Computed values

* GeScInSe4 [I-4m2, no. 119], biaxially strained by +2% in the (001) plane: PBEsol average volume per atom 24.1 Å³/atom